Calculated properties

| formula | symmetry | system | method | remark | result |
|---|---|---|---|---|---|
| pyrochlore In2Ge2O7 | - | Re(In), on 1 of 8 sublattice sites | r2SCAN+D3(BJ) | doubtful | net magnetic moment of the simulation cell (spin only) 0.111 μB; maximum atom-resolved spin moment 0.073 μB |
| YAsS | Pnma | (010) surface, 7.5 Å film | PET-MAD-S 1.6 (machine-learned potential) | - | specific surface energy 0.9 J m-2 |
| monoclinic MoNb6 | C2/m | (100) surface plane, slab thickness = 15.3 Å | DFT-LDA | - | density of states within about 0.2 eV of the Fermi energy 1.148 states/eV per atom |
| Ta3B2 | P4/mbm | Ga substituting for B, 12.5% Ga | HSE06 hybrid DFT | doubtful: the average over energy may be far from the value at the Fermi level itself, and can even change the other way | density of states within about 0.4 eV of the Fermi energy 0.231 states/eV per atom |
| tetragonal GaNi2Zr2Sb | I-42d | (110) surface plane, slab thickness = 6.3 Å | r2SCAN meta-GGA | doubtful | E_vac − E_F 3.9 eV |
| PuBr3 | P63/m | - | r2SCAN meta-GGA | - | maximum atom-resolved spin moment 5.042 μB |
| monoclinic Sn3Se4 | C2/m | (001) surface plane, slab thickness = 12.4 Å | r2SCAN+rVV10 | - | E_vac − E_VBM 5.0 eV |
| cubic In2CoO4 | Fd-3m | - | DFT (PBEsol) | - | density of states within about 0.4 eV of the Fermi energy 0.325 states/eV per atom; degree of spin polarisation around E_F -97.40 %; maximum atom-resolved spin moment 2.472 μB |
| InGaNb2O8 | P2 | - | r2SCAN meta-GGA | - | average volume per atom 11 A^3/atom |
| orthorhombic ZnSiN2 | - | S(N) (site 2 of 2), on 1 of 16 sublattice sites | r2SCAN+rVV10 | - | substitutional energy 4.0 eV |
| triclinic ordered Mg2In2.5Ga0.5 | P-1 | (100) surface plane, slab thickness = 10.2 Å | DFT (PBEsol) | - | density of states within about 0.2 eV of the Fermi energy 0.475 states/eV per atom |
| hexagonal NiLaP | P6_3/mmc | Se(P), on 1 of 12 sublattice sites | r2SCAN meta-GGA | - | substitutional energy -0.1 eV |
| monoclinic NiTi4Zr3Si8 | Pm | neutral V(Zr) (site 2 of 3), 32-atom cell, chemical potentials of the pure elements | PET-MAD-S 1.6 (machine-learned potential) | - | formation enthalpy 3.7 eV |
| tetragonal Sn2NiSrGe | I4mm | neutral Ni(Ge), 25 atoms/cell | DFT-LDA | - | density of states within about 0.4 eV of the Fermi energy 0.434 states/eV per atom |
| rhombohedral In4Rh2IrBa | R-3m | (10-10) surface plane, slab thickness = 3.9 Å | PET-OMat-S (machine-learned potential) | - | specific surface energy 0.8 J m-2 |
| orthorhombic Cu5Pt2Ge | Pbam | (100) surface plane, slab thickness = 5.2 Å | HSEsol | doubtful: it includes the strain energy of another functional's geometry | specific surface energy 1.7 J m-2 |